Computed values

crystal; symmetry; functional; volume [Å³/atom]
Nd2GeS; P4/mmm, No. 123; r2SCAN+rVV10; 25.8